Calculated properties

MgAu$_{2}$Ga (P6$_{3}$/mmc, #194)
functional: r2SCAN+D3(BJ)+SOC
N(E) within ~0.4 eV of E$_{F}$: 0.206 states/eV per atom

Cu$_{3}$AuIn$_{8}$ (P422, #89)
functional: r2SCAN
N(E) within ~0.4 eV of E$_{F}$: 0.326 states/eV per atom
formation energy referenced to the I4/mcm phases of AuIn$_{2}$ and CuIn$_{2}$: -4.492 meV/atom

Sn$_{3}$AsTe$_{2}$ (P$\bar{1}$, #2), point defect $\mathrm{Cl_{Te}}$, 1 out of 12
functional: HSE06
N(E) within ~0.4 eV of E$_{F}$: 0.330 states/eV per atom

RbTcF6 (R-3m)
functional: r2SCAN
remark: doubtful: the average over energy may be far from the value at the Fermi level itself, and can even change the other way
N(E) within ~0.4 eV of E$_{F}$: 1.037 states/eV per atom